Simulation summary

## Si: silicon with 1 B added and 3 Si removed, in charge state −2, structure 1c87d4
PBEsol results
energy referenced to the starting point: -1.32 eV